DFT results

[r²SCAN] orthorhombic germanium(II) sulfide: energy of formation = -0.3 eV per atom [observed: formation enthalpy = -69 kJ/mol (298 K)]
[r2SCAN+rVV10] CrO(OH) [Pnma]: energy of formation = -2.0 eV per atom [observed: Cr2O3(H2O) (phase not stated): formation enthalpy = -358 kcal/mol (298 K)]
[r2SCAN+U] MnVO4 [Imma]: energy of formation = -2.2 eV per atom
[r2SCAN+rVV10] TiBr2 [P-3m1]: energy of formation = -1.4 eV per atom [observed: formation enthalpy = -402 kJ/mol (298 K)]
[r²SCAN] Pt8Rh8Sc6Si7 [Fm-3m]: energy of formation = -1.0 eV per atom
[r²SCAN] RbNaCO3 [P63/mmc]: energy of formation = -1.9 eV per atom
[r²SCAN] ZrIn2MgN4 [Pmn21]: energy of formation = -0.8 eV per atom
[r2SCAN+U] CrBaO3 [P63/mmc]: energy of formation = -2.6 eV per atom
[r²SCAN] FeN2 [Pnnm], no spin: energy of formation = 0.2 eV per atom
[r²SCAN] CuNaI2 [I-42d]: energy of formation = -0.8 eV per atom
[r²SCAN] PdCdCs2F6 [Fm-3m]: energy of formation = -2.4 eV per atom
[r²SCAN] rock-salt calcium monoselenide: energy of formation = -2.3 eV per atom [observed: formation enthalpy = -1.985 eV/atom (powder, 298.15 K, recalculated from old calorimetry, sample of doubtful quality, solution calorimetry)]